a-SiO₂ with 4.1 surface OH sites per nm², band of the C-C stretch of CH bonded to two C and Hf (the lower in wavenumber of 2 such; one mode per cell) at the reacting site after the step O-H* + O-Hf(C5H5)(NMe2)2* → (O)2Hf(C5H5)(NMe2)* + HNMe2 (earlier: HfCp(NMe2)3 binds at O-H and loses NMe2 as HNMe2), computational cell 1.5 nm² in area / PBEsol (remark: not checked against measurements; one small patch, and a learned potential made the glass; the product may have lower forms) / infrared intensity (per cell, field normal to the surface): 5.9 km/mol